Calculated properties

| formula | symmetry | functional | result |
|---|---|---|---|
| W2AlCuO8 | P-3m1 | PBEsol | refractive index n (λ = 193 nm) 2.320; extinction coefficient k at 193 nm 0.776; orientationally averaged refractive index in the long-wavelength limit 2.105 |
| Mn5Ru | Amm2 | WC | average DOS within approximately ±0.2 eV of the Fermi level 1.238 states/eV per atom |